DFT results

crystal; symmetry; theory; Debye temperature from elastic constants [K]
Al₃BiO₆; #5; GGA-PBEsol; 373.3
Sc₅GeS₅; #12; PET-OMAD-S (machine-learned potential); 468.6
ScInCrF6; C2; GGA-PBEsol; 209.2
Ru₂FeCr₁₂; #87; PET-OMat-S (machine-learned potential); 526.1
KSeO₄F; #2; SevenNet-l3i5 (machine-learned potential); 200.4
CrB4; Immm; r²SCAN; 1340
MnWTa₂; #51; GGA-PBEsol; 349.4
TiHfS₄; #74; MACE-MPA-0 (machine-learned potential); 298.3
K2Rh2Se3S; Cm; r²SCAN; 302.9
Ir₂ZrHfSb₂; #111; PET-OMat-S (machine-learned potential); 273.6
Au2AgIn; I-4m2; GGA-PBEsol; 175.4
MnLiNaBr₄; #82; HSE06; 104.1